trigonal SrH<sub>2</sub>SeS [P3m1, trigonal] by RPA@r2SCAN => E<sub>mix</sub> (ref. SrH<sub>2</sub>S<sub>2</sub> and SrH<sub>2</sub>Se<sub>2</sub>, both P-3m1) -0.098 meV/atom